{"formula": "hexagonal trisodium phosphide", "sg": "P6₃/mmc, No. 194", "xc": "LDA", "conduction-band effective mass [mₑ]": 0.08}
{"formula": "ordered Cd₀.₆Mg₀.₄S₀.₂Te₀.₈", "sg": "R3m, No. 160", "xc": "HSE06", "conduction-band effective mass [mₑ]": 0.17}